DFT results

Co₂PdPt in Pmmm / HSE06 hybrid DFT / density of states within about 0.2 eV of the Fermi energy 0.452 states/eV per atom / spin polarization near the Fermi level -49.02 % / maximum spin magnetic moment on a single atom 2.358 μ_B
GeSSe₃Sn in Cm, on the lattice of TiSnSSe3 / rev-vdW-DF2 / density of states within about 0.2 eV of the Fermi energy 0.147 states/eV per atom
LaO₄Pt in P1̄ / optB88-vdW / density of states within about 0.2 eV of the Fermi energy 0.553 states/eV per atom
Al₃N₂P₂Sb in P3m1 / r2SCAN meta-GGA / density of states within about 0.2 eV of the Fermi energy 0.173 states/eV per atom